At the r2SCAN+rVV10 level, initially bare Cu(110), after adsorbing 8.4 H per nm² (0.72 nm² cell) (remark: from a provisional projection) shows an average ICOHP of the H-Cu bonds for added H coordinated to 3 Cu of -1.32 eV and an average covalent bond order ICOBI between H and Cu for newly added H bonded to 3 Cu of 0.17.